Computed values

compound	space group	case	functional	remark	result
HfSc4Mg3 (110)	P4/mmm, No. 123	slab thickness = 4.5 Å	r2SCAN	-	density of states within about 0.2 eV of the Fermi level 1.157 states/eV per atom
Ta2Ti3C5	Immm	(010) surface, 8.7 Å film	r2SCAN+rVV10	-	density of states within about 0.2 eV of the Fermi level 0.219 states/eV per atom
Nb11Ta (001)	Immm, No. 71	slab thickness = 14.8 Å	r2SCAN+SOC	-	density of states within about 0.2 eV of the Fermi level 1.013 states/eV per atom
LiMoOsAl	F-43m	(110) surface, 6.4 Å film	r2SCAN+SOC	-	density of states within about 0.2 eV of the Fermi level 0.777 states/eV per atom
Ti2NbIn	Cmcm	(001) surface, 4.7 Å film	HSE12s	doubtful: the cells may differ in a second way, such as a distortion that only some of them made, so their differences needn't come from the stated change	density of states within about 0.2 eV of the Fermi level 0.878 states/eV per atom
Pd4Cr (001)	I4/m, No. 87	slab thickness = 3.9 Å	r2SCAN+SOC	not the ground state	density of states within about 0.2 eV of the Fermi level 1.249 states/eV per atom; largest spin moment on one atom 3.684 μB; largest orbital moment on one atom, in size 0.047 μB
CoIr3 (100)	Imm2, No. 44	slab thickness = 5.4 Å	vdW-DF-C09	-	density of states within about 0.2 eV of the Fermi level 1.699 states/eV per atom; spin polarisation near the Fermi level -12.18 %; largest spin moment on one atom 1.691 μB
InPt2Gd (10-10)	P6_3/mmc, No. 194	slab thickness = 3.9 Å	r2SCAN	-	density of states within about 0.2 eV of the Fermi level 0.546 states/eV per atom; largest spin moment on one atom 6.857 μB